Formula  Symmetry  Functional  Result
Zn4Pd2Ca3  C2/m  r2SCAN meta-GGA  average Bader volume per Ca atom 14.4 Å³; average Bader volume per Pd atom 27.7 Å³; average Bader volume per Zn atom 22.3 Å³
Al3NiZr2  P63/mmc  r2SCAN meta-GGA  average imaginary part of the interband relative permittivity (800–2500 nm) 33
Ni3Sn-type Co3Cr  -  r2SCAN meta-GGA  magnetic moment 0.32 Bohr magnetons per atom
Pt2Co2O7  Fd-3m  r²SCAN+U  colour parameter L* 43; CIELAB a* (+ red, − green) 5; b* coordinate in CIELAB colour space -10; CIELAB chroma C* 12